Calculated properties

Formula	System	Functional	Remark	Fermi level above the amorphous Si3N4 VBM at which charge states 0 and -1 have equal formation energy [eV]	Fermi level above the amorphous Si3N4 VBM at which charge states -1 and -2 have equal formation energy [eV]
O interstitial near the SiO2/Si3N4 interface	distance to interface 2 = 1.5 Å, in a-Si3N4, CN(Si) = 3 at q = +2, CN(Si) = 2 at q = -2	TASK	one site in one model; a metastable level in HSE06; the defect moves or rebonds away from this site; its depth differs with its charge; the same calculation in HSE06 missed its lab check	1.18	1.25